ωB97M-V/SMD//B3LYP-D4 predicts that the fourth transition state in the aqueous cleavage of the Si-N bond of SiF3-NHSiH3 (a cluster model of silicon nitride) by water (helped by H3PO4) (3 further explicit waters, etchant at 1 mol/L, associative path; at this point: H transfer) has a Si-N Wiberg bond order (bond to the leaving group) of 0.46, an intrinsic atomic orbital charge on the central Si of 1.93 e and an intrinsic atomic orbital charge on the leaving N of -0.93 e.